Simulation summary

Crystal  Space group  Theory  Result
ThRhAs  F-43m  MACE-MPA-0 (machine-learned potential)  G_Hill 36.95 GPa; Young's modulus (Voigt–Reuss–Hill average) 101.7 GPa; C11 191.1 GPa; C12 109.7 GPa; C44 34.66 GPa; VRH Poisson's ratio 0.376
TaW4Mo5  P4/mmm  EAM (force field)  G_Hill 126.7 GPa; Young's modulus (Voigt–Reuss–Hill average) 330.3 GPa; C11 452.5 GPa; C12 194.6 GPa; C13 194.6 GPa; C33 448.2 GPa